DFT results

Q: What does r2SCAN + spin-orbit coupling give for hole-type charge carriers in La<sub>2</sub>P<sub>3</sub>N<sub>7</sub> in C2/c?
A: The maximum power factor per unit relaxation time (PF/τ) at 300 K is 19 ×10¹⁰ W/(m K² s), the maximum power factor per unit relaxation time (PF/τ) at 600 K is 28 ×10¹⁰ W/(m K² s) and the maximum power factor per unit relaxation time (PF/τ) at 900 K is 31 ×10¹⁰ W/(m K² s).

Q: What does HSE06 + spin-orbit coupling give for conduction electrons in okayamalite (Ca<sub>2</sub>SiB<sub>2</sub>O<sub>7</sub>)?
A: The maximum power factor per unit relaxation time (PF/τ) at 300 K is 3.1 ×10¹⁰ W/(m K² s), the maximum power factor per unit relaxation time (PF/τ) at 600 K is 8.4 ×10¹⁰ W/(m K² s) and the maximum power factor per unit relaxation time (PF/τ) at 900 K is 14 ×10¹⁰ W/(m K² s).